DFT results

rev-vdW-DF2//r²SCAN+rVV10 run on clean (110) surface of tungsten, inhibitor layer of butylamine (bound by BuNH2 → C4H10N* + ½ H2), surface cell area 1.48 nm² (remark: r2SCAN+rVV10 missed its lab check on layers' densities and losses; this form may be reached only by further steps) finished: number of molecules per unit area at saturation (until sites run out or further molecules gain over 1.1 eV less than the first) = 6.1 molecules per nm²
r²SCAN+rVV10//rev-vdW-DF2 run on reaction cyclo[C(CH3)(SiH)CHCHCHCH]* → (MeCp)* + SiH* on Sc/Si-terminated ScSi(010) (axes c < a < b) (remark: the same calculation in rev-vdW-DF2 missed its lab check; the program warned about an electronic state) finished: forward activation barrier from the adsorbed reactant = 0.28 eV